Computed values

* alpha-arsenic telluride in C2/m, Ba-on-As substitution, on the 4i site with 3 Te neighbours at a mean 2.67 Å: hybrid DFT (HSE06) Ba–Te nearest-neighbour bond length for charge +1 3.34 Å, off-center displacement of Ba (charge state +1) 0.65 Å, Ba–As nearest-neighbour bond length for charge -1 3.30 Å, off-center displacement of Ba (charge state -1) 0.89 Å